DFT results

| compound | symmetry | system | method | remark | result |
|---|---|---|---|---|---|
| Zr adatom on the Si-terminated C49 ZrSi2(130) surface | - | bulk-truncated surface, most stable termination | RPBE + transition-state theory with r2SCAN vibrations | the same calculation in r2SCAN missed its lab check on pure metals' adatoms; its lowest form is Si vacancy plus Si adatom plus Zr adatom; a lower path may exist; may depend on the cell's size; uses lower magnetic states in which it wasn't relaxed; this ideal face wouldn't be stable in equilibrium | log10 of the defect diffusivity along [001] in cm²/s at 300 °C -10.2; lg(δD) for surface mass transport parallel to [001], δD in cm³/s, T = 100 °C, stoichiometric crystal -43.7; lg(δD) for surface mass transport parallel to [001], δD in cm³/s, T = 300 °C, stoichiometric crystal -31.6; lg(δD) for surface mass transport parallel to [001], δD in cm³/s, T = 400 °C, stoichiometric crystal -28.3 |
| tetragonal moly disilicide | I4/mmm | Mo_Si–V_Si defect complex | RPBE + transition-state theory with r2SCAN vibrations | the same calculation in r2SCAN missed its lab check on diffusion in compounds; a lower path may exist; uses lower magnetic states in which it wasn't relaxed | log10 of the defect diffusion coefficient along the c axis in cm²/s at 300 °C -27.1 |
| isolated W adatom on C11b-phase WSi2(112) with Si surface termination | - | terminating atoms displaced, lowest energy found at the periodicity of the truncated bulk | PBEsol + transition-state theory with r2SCAN vibrations | the same calculation in r2SCAN missed its lab check on pure metals' adatoms; its lowest form is W on Si's site plus Si adatom; a lower path may exist; may depend on the cell's size; this form of the face wouldn't be stable in equilibrium | log10 of the defect diffusivity along [11-1] in cm²/s at 300 °C -14.8 |